First-principles data

When hafnium nickel antimonide (HfNiSb) (P-6m2) is calculated with DFT (r2SCAN), the density is 10.9 g/cm³.